{"formula": "amorphous InGaZnO_x (In/Ga/Zn molar ratio 1/2/1)", "case": "O atom (bonded to 1 In, 1 Ga and 2 Zn at 1.90 to 2.16 Å), quenched structure 1, no defects", "xc": "r2SCAN with semicore states", "remark": "such values missed their lab check; a learned potential made the glass", "¹⁷O QCC (C_Q) [MHz]": -1.79}
{"formula": "HF2⁻-induced splitting of the Si–N bond of the water-solvated silicon nitride cluster Si(OH)2F-NHSiH3", "case": "microsolvated by 3 extra waters, 1 mol/L etchant, associative route", "xc": "r2SCAN-D4/SMD//B3LYP-D4", "remark": "this method missed its lab check", "G(product complex) − G(separated reactants) at 25 °C [kJ/mol]": -46.1}
{"formula": "a-InGaO (In:Ga = 1:1)", "case": "Ga atom (neighbours O at 1.80, 1.86 and 1.89 Å; H at 1.62 Å; nearest metal Ga at 2.83 Å; 1.62 Å from the defect) at an O vacancy holding one H (charge -1; as H on metal; the missing O was bonded to 1 In and 2 Ga; nearest metals Ga at 1.9 Å, Ga at 2.0 Å, In at 2.2 Å, In at 3.1 Å and Ga at 3.2 Å)", "xc": "LAK on r2SCAN geometries", "remark": "such values missed their lab check; a learned potential made the glass; it may ionize in a larger cell; metals trap two of the electrons, and in HSE06 such forms are almost never as stable as charge +1", "quadrupole interaction constant C_Q of the ⁷¹Ga nucleus [MHz]": -20.5, "quadrupole asymmetry parameter η": 0.71}
{"formula": "sulfur impurity at the (10-12)[1-210] symmetric tilt boundary in hexagonal close-packed ruthenium", "case": "solute coverage of one atom per 0.69 nm²", "xc": "DFT (PBEsol)", "remark": "the same calculation in r2SCAN missed its lab check", "ΔE_seg for the most stable segregation site, bulk Ru substitutional reference (negative = attractive) [eV]": -1.52}
{"formula": "6R-CaSi2", "sg": "No. 166", "xc": "PBEsol + Boltzmann transport", "remark": "the same calculation in r2SCAN missed its lab check", "electrical resistivity due to phonon scattering at 673 K, current along a [μΩ·cm]": 51.2, "electron-phonon resistivity at 673 K along [001] [μΩ·cm]": 72.8, "ρph,avg at 673 K (average over directions) [μΩ·cm]": 56.9}
{"formula": "low-density a-InGaZnO4 containing one V_O, ρ = 5.24 g cm⁻³", "case": "N = 168 atoms, sample 5", "xc": "HSE06 (relaxed in HSE06) + transition-state theory with r2SCAN prefactors", "remark": "a learned potential made the glass; not checked against measurements; the highest saddle's energy is only estimated; corrected for the glass's own relaxation", "diffusion activation energy of the defect (charge state +2, 100–400 °C) [eV]": 2.11, "log10 of the diffusion pre-exponential factor D0 in cm²/s, charge state +2, 100 to 400 °C": 0.2}
{"formula": "TiAl3", "sg": "No. 139", "case": "vacancy-assisted La migration, Al-site species + V_Al pair, chemical-potential range cut off by elemental precipitation or spontaneous vacancies, stability against other compounds not imposed", "xc": "r2SCAN meta-GGA", "remark": "this method missed its lab check; diffusion in real samples may be far faster", "activation energy for diffusion including vacancy formation in the titanium-rich limit [eV]": 2.76, "activation energy for diffusion including vacancy formation in the aluminum-rich limit [eV]": 3.34}
{"formula": "gaseous GaClBr2", "case": "name: dibromochlorogallium", "xc": "ωB97X-D3(BJ)", "harmonic frequency 1 of 6 (lowest to highest) [cm-1]": 86, "harmonic frequency 2 of 6 (lowest to highest) [cm-1]": 108, "harmonic frequency 3 of 6 (lowest to highest) [cm-1]": 124, "harmonic frequency 4 of 6 (lowest to highest) [cm-1]": 272, "harmonic frequency 5 of 6 (lowest to highest) [cm-1]": 371, "harmonic frequency 6 of 6 (lowest to highest) [cm-1]": 460}
{"formula": "cubic BAs", "case": "Ge_B defect", "xc": "r2SCAN with HSE06 band edges", "remark": "a further charge may be stable; this method missed its lab check", "maximum stable charge state [e]": 1, "lower limit of the stable charge states [e]": 0.00}
{"formula": "the aqueous cleavage of the Al-O bond of Al(OH)F(H2O)-OAl(OH)2(H2O) (a cluster model of Al2O3) by HCl", "case": "3 further explicit waters, etchant at 1 mol/L, its parts already together, a path on which the metal first binds the new group", "xc": "r2SCAN-D4/SMD//B3LYP-D4", "remark": "this method missed its lab check; the metal has fewer neighbors than in many solids, so may react far more easily than its film; the metal may hold too few waters; ωB97M-V's barriers on metals are below measured ones; forms with a further bridge, which can be much lower, were left out", "activation free energy at 25 °C (largest rise from the reactants or any earlier minimum) [kJ/mol]": 71.4, "per-bond log10 TST rate (rate in s⁻¹) for 1 M preassociated etchant at T = 25 °C": 0.3}
{"formula": "CO2 adsorbed on the Rh(211) surface", "xc": "rev-vdW-DF2", "remark": "this method missed its lab check on binding energies", "adsorption free energy in the harmonic approximation at 200 °C and 10 Pa [eV]": 0.49, "adsorption free energy in the harmonic approximation at 300 °C and 10 Pa [eV]": 0.74, "adsorption free energy in the harmonic approximation at 400 °C and 10 Pa [eV]": 0.98}
{"formula": "gaseous Zr(NMe2)(OH)", "case": "name: (dimethylamido)(hydroxo)zirconium", "xc": "ωB97M-V without VV10//ωB97X-D3(BJ)", "remark": "a ground state's spin is unsure; spin-contaminated", "net dipole moment [D]": 1.83}
{"formula": "clean AlN(10-10) surface", "case": "Si atom (in C3H9Si; bonded to 3 C, and to N of the surface) of the adsorbed product of the step SiMe3(NMe2) → SiMe3* + NMe2*, areal coverage of 1.08 per square nanometer", "xc": "r2SCAN+rVV10", "remark": "the product may have lower forms", "smallest bonded Si–C distance [Å]": 1.87, "distance from Si to its farthest bonded C neighbor [Å]": 1.95, "distance from adsorbate Si to the bonded surface N atom [Å]": 1.77, "height h above the top non-H atom of the adsorbate-free slab [Å]": 1.9}
{"formula": "ZnO (wurtzite)", "case": "(0001) film, equibiaxial in-plane strain -2%, uniformly polarized single domain", "xc": "r2SCAN+rVV10", "remark": "not checked against measurements", "elastic constant C11 [GPa]": 214, "elastic constant C12 [GPa]": 141, "elastic constant C13 [GPa]": 129, "elastic constant C33 [GPa]": 267, "elastic constant C44 [GPa]": 32}
{"formula": "P substituting for one Al atom at a depth of 4.7 Å in Al-terminated θ-CuAl2(001)", "xc": "RPBE on rescaled rev-vdW-DF2 geometries", "remark": "the same calculation in rev-vdW-DF2 missed its lab check on pure metals", "substitution energy E_sub with PH3 gas minus 3/2 H2 as the P reservoir and solid Al as the Al reservoir [eV]": 0.80}
{"formula": "one N atom replacing one O atom in amorphous In-Zn oxide (In:Zn atomic ratio 1:3)", "case": "site: O, original coordination: 2 Zn (1.92, 2.15 Å) + 2 In (2.17, 2.43 Å), Fermi level: CBM, reference states: ½N2 and ½O2", "xc": "HSE06 hybrid DFT", "remark": "a learned potential made the glass; not checked against measurements, and a related check on crystals missed; a single hole may be bound too weakly; one site in one model; includes a lasting rearrangement of the glass", "E_f (q = 0) [eV]": 4.88}
{"formula": "a-SiC:H with 42 at.% H (modeled as Si40C44H60)", "case": "reaction Si-CH3 + H2 → Si-H + CH4 of one molecule with one Si-CH3 bond, attack at Si in 4-fold C coordination, breaking a typical 1.88 Å bond to C, which has 3 H and 1 Si nearest neighbors and bond angles of 106°, 108° and 120° with that bond", "xc": "r2SCAN on r2SCAN+rVV10 geometries", "remark": "barely checked against measurements; the glass is a bond-switching model; other bonds change too; probably about 0.2 eV too low, to judge by coupled cluster on molecules", "transition state energy ETS (referenced to the free gas and pristine glass) [eV]": 3.08, "activation energy relative to the molecule's lowest-energy state next to the bond [eV]": 2.85}
{"formula": "removal of one oxygen atom from an isolated MnO(OH)2 molecule to leave Mn(OH)2", "xc": "ωB97M-V//ωB97X-D3(BJ)", "remark": "not checked against measurements; the double hybrid and the other functionals disagree", "energy required to break the bond at T = 0 K [eV]": 2.87}
{"formula": "aqueous [Zn(C5H7O2)(OH)(H2O)3]", "case": "octahedral, singlet, ligand bound by 2 carbonyl O; ligand, in any protonation state: acetylacetonate", "xc": "ωB97M-V/SMD//B3LYP-D4 with no outer waters", "E_HOMO [eV]": -8.633, "lowest unoccupied molecular orbital (LUMO) energy (state may be diffuse) [eV]": 0.561, "solvation free energy (continuum model) [kJ/mol]": -138.1, "electric dipole moment (μ) [D]": 8.27}
{"formula": "W(C2H5)Cl4* dissociation to W(C2H4)Cl4* + H* at the (110) surface of tungsten", "xc": "harmonic transition-state theory on rev-vdW-DF2", "remark": "this method missed its lab check on barriers", "log10 of the forward rate constant in s⁻¹ at 200 °C": 5.1, "log10 of the forward rate constant in s⁻¹ at 300 °C": 6.4, "log10 of the forward rate constant in s⁻¹ at 400 °C": 7.3, "300 °C reverse rate constant per site at unit coverages, log10(k/s⁻¹)": -2.4}
{"formula": "TiN", "sg": "No. 225", "case": "Fe_i migration", "xc": "RPBE on r2SCAN geometries", "remark": "not checked against measurements", "migration barrier in all three dimensions [eV]": 0.69, "highest saddle-point energy along the Fe diffusion path relative to bulk Fe [eV]": 6.96}
{"formula": "wurtzite CdSe", "sg": "No. 186", "case": "Ni_i defect", "xc": "r2SCAN+rVV10", "Bader charge on Ni for defect charge state q = +2 [e]": 0.63, "Bader charge on Ni for defect charge state q = +1 [e]": 0.36, "Bader charge on Ni for defect charge state q = 0 [e]": 0.10}
{"formula": "loss of O⁻ from gaseous MnO2Cl⁻ to give MnOCl", "xc": "ωB97M-V//ωB97X-D3(BJ)", "remark": "not checked against measurements; unsure, as CCSD(T) disagrees; the double hybrid and the other functionals disagree; a ground state's spin is unsure; spin-contaminated", "ΔE_diss(0 K) [eV]": 5.26}
{"formula": "gas-phase dissociative ionization e⁻ + PEt → P⁺ + C2H5 + 2 e⁻", "xc": "PBE0-D3(BJ)//ωB97X-D3(BJ)", "remark": "not checked against measurements", "Eth (thermochemical, 0 K) [eV]": 13.17}
{"formula": "wurtzite GaN with Y on 16.7% of the cation sites", "case": "(0001) film at +3% biaxial strain, one quasi-random Ga40Y8N48 cell, uniform polarization reversal through the layered hexagonal structure", "xc": "HSE06 on r2SCAN+rVV10 geometries", "calculated electronic band gap (at the transition state) [eV]": 2.5}
{"formula": "alpha-quartz SiO2", "sg": "No. 154", "case": "Bi_Si defect, spin state with total moment 1 μB for defect charge 0 and 0 μB for defect charge -1", "xc": "HISS", "total mass-weighted distortion ΔQ (0/-1) [amu^½ Å]": 14.86, "largest atomic displacement between the 0 and -1 charge states [Å]": 1.65}
{"formula": "gaseous Ta(OEt)4", "case": "name: tetraethoxotantalum", "xc": "binary-encounter-Bethe (BEB) theory on Hartree-Fock orbitals with an ωB97M-V threshold", "remark": "not checked against measurements; Hartree-Fock's electronic state may differ from DFT's", "maximum total EI cross section [Å²]": 31.2, "electron energy E_max at peak ionization cross section [eV]": 82}
{"formula": "substitutional Cu at the Ru site 2.1 Å below the Al/Ru-terminated RuAl(110) surface", "xc": "RPBE on rescaled rev-vdW-DF2 geometries", "remark": "the same calculation in rev-vdW-DF2 missed its lab check on pure metals", "substitution energy E_sub (Cu on the Ru site, elemental solid reference states) [eV]": 0.19, "energy change on moving the impurity to this site from an equivalent site 4.2 Å below the surface [eV]": -0.14}
{"formula": "silicon (100)-(2×1) with a single fluorine on each dimer atom", "case": "etch step (*Si)2SiF2 → the surface without it + SiF2(g) (SiF2 leaving; once the site has reacted with 1 F2), lateral cell area of 1.18 nm²", "xc": "RPBE//r2SCAN+rVV10", "remark": "not checked against measurements", "reaction energy with the products still adsorbed [eV]": 2.08}
{"formula": "HfO2", "sg": "No. 29", "case": "W_i defect", "xc": "HSE06 hybrid DFT", "remark": "a lower state may be missing; spin-orbit coupling matters here, and is left out; less sure for a partly filled d or f shell; a charge may not be stable; the host's gap may be too narrow; this method missed its lab check", "(+4/+3) defect level above the top of the valence band [eV]": 2.71, "(+4/+3) defect level below the bottom of the conduction band [eV]": 3.36, "(+3/+2) defect level above the top of the valence band [eV]": 2.81, "(+3/+2) defect level below the bottom of the conduction band [eV]": 3.27}
{"formula": "metathesis reaction SiH3N(CH3)2 + SiH2Cl2 → SiH3Cl + SiH2ClN(CH3)2 in the gas phase", "xc": "r2SCAN-D4//ωB97X-D3(BJ)", "remark": "not checked against measurements", "enthalpy change from reactants to products at 298 K [kJ/mol]": -19.6}
{"formula": "reaction Zr(CH2)* → Zr* + CH2* on Si-terminated ZrSi2(021) (axes c < a < b)", "xc": "harmonic transition-state theory on r2SCAN+rVV10//rev-vdW-DF2", "remark": "the same calculation in rev-vdW-DF2 missed its lab check on barriers", "log10 of the forward rate constant in s⁻¹ at 200 °C": 3.0, "log10 of the forward rate constant in s⁻¹ at 300 °C": 4.8, "log10 of the forward rate constant in s⁻¹ at 400 °C": 6.0, "300 °C reverse rate constant per site at unit coverages, log10(k/s⁻¹)": 4.4}